Computed values

Formula	Space group	Functional	Modulus of elasticity in shear [GPa]	Young's modulus (Y) [GPa]
Ru₅CrCa₂₄O₃₆	P3̄, no. 147	r²SCAN	62	158
Ru₂ZrY	P4/mmm, no. 123	PBEsol	69	182
BeZn₃S₄	I4̄2m, no. 121	r²SCAN+rVV10	42	108
FeIr	Pm-3m	r²SCAN	96	255